Computed values

Within r²SCAN+rVV10, LiO2PbRb (C2/m, #12) is found to have a calculated smallest direct gap of 2.89 eV and a calculated band-gap energy (incl. SOC) of 2.62 eV.

AmBr6Fr2Li (Fm-3m, #225) was studied in HSE06, where its calculated smallest direct gap equals 2.47 eV.

Ca2In2S5 (P-3m1, #164) was studied in HSE06, where its calculated smallest direct gap equals 1.67 eV and its calculated band-gap energy (incl. SOC) equals 1.64 eV.

Within HSE06, GdKSeTe (R3m, #160) is found to have a calculated smallest direct gap of 2.19 eV and a calculated band-gap energy (incl. SOC) of 1.85 eV.

CH3O4PZn (R-3, #148) was studied in HSE06, where its calculated smallest direct gap equals 6.88 eV and its calculated band-gap energy (incl. SOC) equals 6.80 eV.

Within HSE06, C10H12N2O (P-1) is found to have a calculated smallest direct gap of 3.78 eV and a calculated band-gap energy (incl. SOC) of 3.64 eV.

Within r²SCAN+rVV10, LaMgInSe3 (Cmcm) is found to have a calculated smallest direct gap of 2.01 eV.

NbPo2Rb3Se2 (Fmm2, #42) was studied in HSE06, where its calculated smallest direct gap equals 1.83 eV, its calculated band-gap energy (incl. SOC) equals 1.47 eV and its calculated lowest direct bandgap including spin-orbit interaction equals 1.47 eV.